First-principles data

When an In atom (bonded to 6 O; 3.64 Å from the defect) at interstitial H (charge -1; as a hydroxyl; nearest metals Ga at 2.3 Å, In at 2.4 Å, In at 2.6 Å, Zn at 2.7 Å and In at 2.7 Å) in amorphous In-Ga-Zn-O (In:Ga:Zn = 4:1:1) is calculated with LAK on r2SCAN geometries (remark: such values missed their lab check, which had only other elements; a learned potential made the glass; metals trap two of the electrons, and in HSE06 such forms are almost never as stable as charge +1), the ¹¹⁵In C_Q is 162 MHz.

We ran r2SCAN+rVV10 on an antipolar Pbca Hf0.5Zr0.5O2 (201) slab in vacuum (7 cation layers) (orientation given in the axes of a 10.0 × 5.2 × 5.1 Å cell, Hf planes alternating with Zr planes, both faces clean) (remark: not checked against measurements) and found that its average cation Bader charge in cation layer 7 (counted from the surface with the higher vacuum level) is 2.59 e.

When hexagonal Hf4Al3 in P6/mmm (r²SCAN geometry) is calculated with r2SCAN + SOC, the ρλ along the a axis at constant λ is 37.1 ×10⁻¹⁶ Ω m², the ρ₀λ product along c (constant mean free path approximation) is 12.6 ×10⁻¹⁶ Ω m² and the ratio λ/⟨σ⟩ of mean free path to direction-averaged conductivity (constant λ) is 22.5 ×10⁻¹⁶ Ω m².

We ran DD-RSH-CAM on zinc substituting for boron in Al7 B1 N8 in Cm (alloy with an ordered atomic arrangement) (remark: a charge may not be stable; a lower state may be missing; the carriers may be the host's own; a further charge may be stable; this method missed its lab check) and found that its lowest stable charge state is -3 e.

We ran RPBE on the Ta_Ti–V_Ti pair in delta-TiN (lowest-energy structure on the migration pathway) (remark: not checked against measurements) and found that its lowest principal elastic dipole moment (positive sign: defect expands the lattice) is -1.3 eV, its P2, elastic dipole tensor eigenvalue with P1 ≤ P2 ≤ P3 (positive for expansion) is -1.1 eV and its largest eigenvalue of the defect force-dipole tensor (positive when the defect expands the lattice) is -0.6 eV.

We ran BEEF-vdW + harmonic transition-state theory on rescaled rev-vdW-DF2 geometries and vibrations on inward diffusion of B at the ferromagnetic Co(0001) surface (boron at 2.1 atoms per nm², moving from its lowest energy minimum at depths up to 2.15 Å to its lowest at depths of 2.15 to 4.3 Å) (remark: not checked against measurements; a lower route may have been missed) and found that its log₁₀(k/s⁻¹) at 200 °C is -6.3, its log₁₀(k/s⁻¹) at 300 °C is -3.0 and its log₁₀(k/s⁻¹) at 400 °C is -0.6.

We ran GGA-PBEsol on the band of the bend of NH bonded to Mo and N (mixed with the rock of NH2 bonded to N; the higher in wavenumber of 2 such; one mode per cell) at the reacting site after the step N-MoF5* + N2H4 → N-MoF4(NHNH2)* + HF (earlier: MoF6 binds at N-H and loses F as HF; one surface proton had also moved) on β-Si3N4(0001) with 6.0 NH2/nm² and 6.0 NH/nm² (cell area 1.5 nm²) (remark: not checked against measurements; the product may have lower forms) and found that its per-cell infrared absorption intensity for light polarized normal to the surface is 0.6 km/mol.

We ran r2SCAN + Boltzmann transport on hcp Ru(10-11) under a thin melt-quenched TiN layer (layer of 44 atoms per nm², mean of 2 samples, cut with its top layer 0.34 Å above the next, 105 Å² surface cell) (remark: this method missed its lab check; a learned potential made the layer; so thin a layer can crystallize, which makes the result depend on the cell) and found that its drift-momentum loss fraction 1 − p on electron scattering (specular = 0) is 0.855, its resistivity size-effect coefficient per surface, Δρ × t, thick-film limit, average over current directions is 7.71 μΩ cm nm, its surface-scattering contribution to the resistivity–thickness product per surface, thick-film limit, current along [1-210] is 7.60 μΩ cm nm and its surface-scattering contribution to the resistivity–thickness product per surface, thick-film limit, current along [10-1-2] is 7.82 μΩ cm nm.

When the Ni vacancy on Al/Ni-terminated D513 Ni2Al3(01-11) (unreconstructed, termination with the lowest surface energy) is calculated with r²SCAN (remark: not checked against measurements; a lower path may exist; this ideal face wouldn't be stable in equilibrium), the Vineyard frequency prefactor, [100] crossing hop is 110 THz and the magnitude of the imaginary phonon frequency at the diffusion saddle point, across [100] is 3.3 THz.

We ran ωB97M-V//ωB97X-D3(BJ) on the gas-phase dissociation YHEt2⁺ (rearranged) → YHEt⁺ (rearranged) + C2H5 (remark: not checked against measurements) and found that its D(0 K) is 1.04 eV.

We ran r2SCAN-D4//ωB97X-D3(BJ) on the gas-phase DEA reaction C2F5CH2OH + e⁻ → CF3CF2CH2O⁻ + H (parent molecule: 2,2,3,3,3-pentafluoro-1-propanol) (remark: not checked against measurements) and found that its thermochemical threshold Eth(0 K) is 1.75 eV.

We ran RPBE//rev-vdW-DF2 on SiH-covered Si-terminated Mo3Si(110) (surface cell area 1.35 nm²) (remark: not checked against measurements) and found that its adlayer formation energy per adsorbate at 14.0/nm², with gaseous SiH4 and H2 as reference states is 0.12 eV.

When F_i in a-In-Ga-O (In:Ga = 1:5) (fluoride site in the -1 state, F bound to 2 Ga (1.93, 1.99 Å), EF at the CB edge, ref. ½F2) is calculated with HSE06 (relaxed in HSE06) (remark: a learned potential made the glass; not checked against measurements; one site in one model), the formation energy in charge state -1 is -3.56 eV.

When the surface step SiH3OH(ads) → SiH2OH(ads) + H(ads) on CsCl-structured RuSi(110) with mixed Ru/Si termination is calculated with optB88-vdW//rev-vdW-DF2 (remark: not checked against measurements), the ΔE of reaction with adsorbates at infinite separation is -0.01 eV.

When Mg:HfO2 in the antipolar Pbca phase, 3.12 cation% Mg, with compensating V_O on 1.56% of O sites (in-plane lattice fixed to the polar phase's (001) plane at 0% biaxial strain, most stable orientation of this phase, one Hf31MgO63 special quasirandom structure) is calculated with r²SCAN (remark: not checked against measurements), the shortest cell edge in the pseudocubic setting is 5.028 angstrom, the middle pseudocubic lattice parameter is 5.061 angstrom and the largest of the three pseudocubic cell lengths is 5.239 angstrom.

When an O atom (bonded to 2 Ga and 1 Zn; 3.37 Å from the defect) at an O vacancy holding one H (charge +1; as H on metal; the missing O was bonded to 2 In, 1 Ga and 1 Zn; nearest metals Ga at 2.0 Å, In at 2.0 Å, In at 2.5 Å, Zn at 2.8 Å and Zn at 3.5 Å) in low-density non-crystalline InGaZnO4 (mass density 4.75 g/cm³) is calculated with r²SCAN (remark: not checked against measurements; a learned potential made the glass; without the cell's charged background, about 0.2 eV higher per unit of positive charge; with the core hole its sign may differ), the ΔEB(O 1s, initial state) with respect to the pristine-film O average is 0.16 eV and the initial-state ΔBE(O 1s) vs. the same atom without the defect is 0.04 eV.